First-principles data

Compound & Case & Functional & Remark & Shift in carbon 1s binding energy from its value for C bonded to 3 H and one N in N,N-dimethyltrimethylsilylamine vapour [eV] \\
\hline
(101) face of alpha-cristobalite SiO$_{2}$ carrying 4.9 hydroxyls per square nanometre as single silanols & C atom (in a molecule with no bond to the surface; bonded to 3 H and N; one of 2 alike) of intact adsorbed SiMe3(NMe2), surface concentration Γ = 0.61 nm⁻² & HSE06 ΔSCF on r2SCAN+rVV10 geometries & not checked against measurements & 0.05 \\